DFT results

an NbOI2-type monolayer of NbOClI (Cl and I on alternate bridges, with the metals paired across Cl), in a form with no polar shift, on the polar form's lattice by DFT (LDA) (remark: not checked against measurements; it has no polar well) => relative energy (polar phase set to zero) 0.0 meV per 8-atom cell